orthorhombic ordered NbAs0.25P0.75 [Pmm2, no. 25], (001) plane strained biaxially by -4.5% by HSE -> lowest optical phonon frequency at Γ (imaginary shown as negative) 78.56 cm-1
orthorhombic CuK3O2 [Ibam, no. 72] by r2SCAN+D3(BJ) -> lowest optical phonon frequency at Γ (imaginary shown as negative) 36.21 cm-1, relative permittivity εr (electronic contribution, averaged over directions) 3.337, directionally averaged long-wavelength refractive index 1.827
rhombohedral Ga2BaAs2 [R-3m, no. 166] by PET-OMat-S (machine-learned potential) -> lowest optical phonon frequency at Γ (imaginary shown as negative) 63.61 cm-1
RuRhCdSn [F-43m] by HISS -> lowest optical phonon frequency at Γ (imaginary shown as negative) 177.9 cm-1
orthorhombic ordered Sn0.5Si0.5O2 [Pnc2, no. 30] by rigid-ion Morse (force field) -> lowest optical phonon frequency at Γ (imaginary shown as negative) 170.9 cm-1
CdHgZn5S7 [R3m] by GGA-PBEsol -> lowest optical phonon frequency at Γ (imaginary shown as negative) 23.05 cm-1
monoclinic NbCuO3 [C2/m, no. 12], (001) plane strained biaxially by +1.6% by r²SCAN -> lowest optical phonon frequency at Γ (imaginary shown as negative) 35.48 cm-1
monoclinic HgSbOSe [C2, no. 5] by MACE-MPA-0 (machine-learned potential) (remark: doubtful) -> lowest optical phonon frequency at Γ (imaginary shown as negative) 17.93 cm-1
tetragonal Al4AsS3 [I4/mmm, no. 139], under uniaxial strain of +1.2% in the [001] direction by CHGNet 0.3.0 (machine-learned potential) -> lowest optical phonon frequency at Γ (imaginary shown as negative) -285.1 cm-1
orthorhombic CuPdRhZr [Pmmm, no. 47], fixed ZrRhPdAu cell by HSE -> lowest optical phonon frequency at Γ (imaginary shown as negative) 110.2 cm-1
tetragonal Pd3NiRu4Si4 [I-42m, no. 121] by GGA-PBEsol -> lowest optical phonon frequency at Γ (imaginary shown as negative) 16.64 cm-1
orthorhombic Cu4BaAs2 [Cmmm, no. 65], at 5 gigapascals by GGA-PBEsol -> lowest optical phonon frequency at Γ (imaginary shown as negative) 39.53 cm-1